We ran DD-RSH-CAM on a substitutional palladium impurity at the aluminum site in α-alumina (remark: less sure for a partly filled d or f shell; the host's gap may be too wide) and found that its ε(2−/3−) − E_v is 8.31 eV and its E_c − ε(2−/3−) is 1.67 eV.

When interstitial Cu in monoclinic HfO2 (P21/c) (charge +2, spin 1/2, about Ci symmetry, nucleus: Hf with 7 O at 2.04 to 2.23 Å and 1 Cu at 2.55 Å, 2.55 Å from the atom with the most spin, mean of 2 alike) is calculated with r2SCAN on HSE06 geometries, the ∫(ρ↑ − ρ↓) dV over the atom's Voronoi cell is -0.006 electrons.

We ran ωB97M-V//ωB97X-D3(BJ) on an intermediate species in the vapor-phase ligand exchange of ReCl5 with AlH3 producing ReHCl4 and AlH2Cl (triplet, with both the old and the new bonds, off the path) (remark: not checked against measurements; strong spin-orbit coupling is left out) and found that its ΔH(298 K) relative to separated reactants is -153.2 kJ/mol.

When a single gas-phase pair of neutral Rb and Mo atoms (lowest-energy electronic solution found, vs. two non-interacting atoms) is calculated with scalar-relativistic MP2 (remark: not checked against measurements; less sure, as one determinant describes the pair poorly), the V(r = 2.2 Å) is 2.295 eV, the V(r = 2.4 Å) is 1.178 eV, the V(r = 2.6 Å) is 0.482 eV, the V(r = 2.8 Å) is 0.045 eV and the V(r = 3 Å) is -0.218 eV.

We ran ωB97M-V//ωB97X-D3(BJ) on the gas-phase dissociative ionization e⁻ + Si(iBu)Cl3 → Si(iBu)Cl2⁺ + Cl + 2 e⁻ (remark: not checked against measurements) and found that its 0 K thermochemical threshold energy is 11.65 eV.

We ran one-shot HSE06 on r2SCAN+rVV10 orbitals and geometries on an antipolar Pbca ZrO2 (100) slab in vacuum (6 cation layers) (indexing cell: 10.1 × 5.3 × 5.1 Å, adsorbates: none) (remark: not checked against measurements; the k-mesh can miss a band edge) and found that its electron affinity (EA) based on the bulk conduction band edge, averaged over the top and bottom surfaces is 2.95 eV.

When an O atom (neighbours Ga at 1.92 Å (which has 4 O), Ga at 1.93 Å (4 O), In at 2.14 Å (5 O); 2.51 Å from the defect) at an O vacancy (charge +2; the missing O was bonded to 1 In and 3 Ga; nearest metals Ga at 2.2 Å, In at 2.3 Å, Ga at 2.5 Å, Ga at 2.6 Å and Ga at 3.0 Å) in In-Ga-Zn oxide (amorphous, 1:3:2 metal atomic ratio) is calculated with r2SCAN meta-GGA (remark: not checked against measurements; a learned potential made the glass; without the cell's charged background, about 0.2 eV higher per unit of positive charge; with the core hole its sign may differ), the initial-state O 1s core-level binding energy shift relative to the O average in the defect-free film is 0.78 eV and the defect-induced initial-state shift in the O 1s binding energy of the same atom is 0.43 eV.

We ran rev-vdW-DF2 on CH3OH adsorbed on Ir(111) precovered with 13.6 F per nm² (1.03 nm² cell) and found that its q_Bader(ads) is 0.30 e, its work-function difference between the surface with and without the adsorbate is -1.02 eV and its highest harmonic wavenumber of the adsorbate is 3072 cm-1.

When a Ga atom (bonded to 5 O at 1.87 to 2.02 Å; 1.1 Å into the amorphous InGaZnO4 from the interface) in a stack of amorphous SiO2 on amorphous InGaZnO4 (model 2) is calculated with HSE06 ΔSCF (remark: atoms' shifts narrowly missed their lab check; one small model of the interface), the Ga 2p CLS vs. mean BE inside a-InGaZnO4 is 0.00 eV.

We ran transition-state theory on rev-vdW-DF2//r2SCAN+rVV10 on (cyclopentadienyl)tris(dimethylamido)hafnium adsorbed on a full inhibitor layer of pivalic acid (bound by tBuCOOH + OH* → C5H9O2* + H2O; 2.8 per nm²), less one molecule per cell, on a-SiO2 with a surface OH coverage of 4.1 per nm² (A = 1.45 nm² per cell) (remark: not checked against measurements; one patch of a glass that a learned potential made; the slab has a lower form; with estimated vibrations) and found that its Arrhenius parameter E_a of molecular desorption at 250 °C is 0.81 eV, its 150 °C rate constant for desorption as the intact molecule, as log10(k/s⁻¹) is 9.5, its 250 °C rate constant for desorption as the intact molecule, as log10(k/s⁻¹) is 11.4 and its 350 °C rate constant for desorption as the intact molecule, as log10(k/s⁻¹) is 12.6.

We ran r2SCAN meta-GGA on an extra N atom in amorphous Ta2N (mean over cells, at the highest saddle of the easiest endless path) (remark: a learned potential made the glass) and found that its distance from N to the nearest host atom is 1.99 Å and its coordination number of N is 4.

We ran scalar-relativistic ωB97M-V on an isolated pair of neutral Br and Xe atoms (lowest electronic state found, classical scattering by the repulsive part of the potential, by centre-of-mass energy) (remark: not checked against measurements) and found that its momentum transfer cross-section σ_mt at a collision energy of 100 eV is 5.61 Å², its momentum transfer cross-section σ_mt at a collision energy of 300 eV is 3.40 Å², its momentum transfer cross-section σ_mt at a collision energy of 1000 eV is 1.83 Å² and its momentum transfer cross-section σ_mt at a collision energy of 3000 eV is 0.953 Å².

We ran LAK on r2SCAN geometries on an O atom (bonded to 2 In and 1 Ga; 2.50 Å from the defect) at an O vacancy holding one H (charge -1; as H on metal; the missing O was bonded to 2 In and 1 Ga; nearest metals Ga at 1.5 Å, In at 2.0 Å, In at 2.4 Å, Ga at 3.0 Å and Ga at 3.4 Å) in amorphous indium gallium oxide with an atomic In:Ga ratio of 1:2 (remark: such values missed their lab check; a learned potential made the glass; metals trap two of the electrons, and in HSE06 such forms are almost never as stable as charge +1) and found that its electric quadrupole coupling constant C_Q of the O-17 nucleus is 5.71 MHz.

We ran r2SCAN-D4/SMD//B3LYP-D4 on Y-O bond breaking by HF(aq) in Y2O3 modeled as an Y(OH)2(H2O)-OY(OH)2(H2O) cluster (3 additional explicit water molecules, 1 M etchant, alternative to the lowest pathway found, incoming group binds to the metal first) (remark: this method missed its lab check; the metal has fewer neighbors than in many solids, so may react far more easily than its film; the metal may hold too few waters; ωB97M-V's barriers on metals are below measured ones; forms with a further bridge, which can be much lower, were left out) and found that its activation free energy at 25 °C (largest rise from the reactants or any earlier minimum) is 32.2 kJ/mol.

When adsorbed cyclo[CH2CH2CH2CH2CH2] on the Si-terminated NiSi2(111) surface is calculated with detailed balance with unit sticking on rev-vdW-DF2 (remark: this method missed its lab check on binding energies), the desorption rate constant at 200 °C, log10(k/s⁻¹) is 12.0, the desorption rate constant at 300 °C, log10(k/s⁻¹) is 12.6 and the desorption rate constant at 400 °C, log10(k/s⁻¹) is 13.0.

When the dissociation of gas-phase WF2Cl3⁺ into WF2Cl2⁺ and Cl is calculated with ωB97M-V//ωB97X-D3(BJ) (remark: not checked against measurements), the dissociation energy (T = 0 K) is 2.77 eV.

When the aluminum-vacancy pair (Al_Zr–v_O) in HZO (Pc, No. 7) (polar orthorhombic phase, Hf and Zr in alternate (001) planes, charge +2, spin 1/2, on the O site with 2 Hf and 2 Zr at a mean 2.19 Å, about C1 symmetry, nucleus: Zr with 7 O at 2.04 to 2.51 Å, 2.51 Å from the atom with the most spin) is calculated with r2SCAN on HSE06 geometries (remark: the isotropic part is numerically unsure by about 3 MHz; the isotropic part lacks core polarization; in a test radical the isotropic part was over 25% off the all-electron value), the isotropic component of the ⁹¹Zr hyperfine tensor is 4.64 MHz.

When a C atom (in C2H6N; bonded to 3 H and N; one of 2 alike) of the adsorbed product of the step Ti(NMe2)4 → Ti(NMe2)3* + NMe2* on bare Cu(111) (coverage 1.14 per nm²) is calculated with RPBE ΔSCF on r2SCAN+rVV10 geometries (remark: its lab check passed, but had no case like this; the product may have lower forms), the Fermi-referenced C 1s XPS binding energy calibrated to a single measured peak is 285.14 eV.

When a Zn atom (bonded to 4 O; 2.95 Å from the defect) at interstitial H (charge -1; as H on metal; nearest metals Ga at 1.6 Å, Zn at 2.0 Å, Zn at 2.8 Å, Zn at 2.9 Å and Zn at 3.1 Å) in amorphous gallium zinc oxide with an atomic Ga:Zn ratio of 1:5 is calculated with r2SCAN meta-GGA (remark: such values missed their lab check; a learned potential made the glass; usually not the lowest form at this charge; includes a lasting rearrangement of the glass), the ⁶⁷Zn quadrupole coupling constant (C_Q) is -9.3 MHz and the electric field gradient asymmetry parameter is 0.49.

We ran ωB97M-V/C-PCM//B3LYP-D4 on the aqueous cleavage of the Si-Si bond of SiF-Si across the dimer of a nine-atom cage cut from Si(100) and capped with H (a cluster model of silicon) by water (microsolvated by 3 additional waters, in pure water, direct adduct-free channel) (remark: this method missed its lab check; the change with temperature is unreliable; a lower path may exist) and found that its log10 of the reaction rate per bond in 1/s from the Eyring equation for pure water at 80 °C is -3.3 and its log10 of the reaction rate per bond in 1/s from the Eyring equation for pure water at 160 °C is -1.9.

When ruthenium aluminide (Pm-3m, No. 221) (biaxial tension, ε_xx = ε_yy, σ_zz = 0, z ⊥ (111)) is calculated with r2SCAN meta-GGA (remark: run without spin, though a magnetic state lies lower at the highest stress; past the first instability in r2SCAN), the ε_zz at ε_xx = ε_yy = 22% is -6.9 % and the ε_zz at ε_xx = ε_yy = 24% is -7.3 %.

When an O atom (bonded to 1 In, 1 Ga and 1 Zn; 2.41 Å from the defect) at an O vacancy holding two H (charge +2; as one H on metal and a hydroxyl; the missing O was bonded to 2 In, 1 Ga and 1 Zn; nearest metals Zn at 2.0 Å, Ga at 2.1 Å, In at 2.5 Å, In at 2.9 Å and Ga at 3.2 Å) in amorphous In-Ga-Zn oxide (In:Ga:Zn = 1:2:1) is calculated with HSE06 on r2SCAN geometries (remark: such values missed their lab check; a learned potential made the glass), the electric quadrupole coupling constant C_Q of the O-17 nucleus is 5.75 MHz.

We ran DFT (PBEsol) on perovskite SrTiO3 with 1 Hf for Ti in 4 formula units ((110) film at 0% biaxial strain, space group P1, pseudocubic axes a ≤ b, single domain at 0 K and fixed strain) (remark: the same calculation in r2SCAN+rVV10 missed its lab check; a very soft mode makes the permittivity uncertain normal to the film; for one orientation of the dopants; the cell is polar, so this may be a frozen ferroelectric's response; omits the quantum motion that keeps real SrTiO3 non-polar) and found that its min. principal dielectric constant (static) is 54.0, its second-largest eigenvalue of the total (electronic + ionic) dielectric tensor is 80.4 and its static relative permittivity ε_r (maximum principal value) is 102.

When zinc diffusion via vacancies in pentatitanium trisilicide (P63/mcm, No. 193) (substitutional on the Ti site, paired with V_Ti) is calculated with r2SCAN meta-GGA (remark: not checked against measurements; activation energies built on it missed their lab check), the activation energy for migration in the [001] direction is 2.58 eV and the upper bound on the migration barrier for three-dimensional diffusion is 2.87 eV.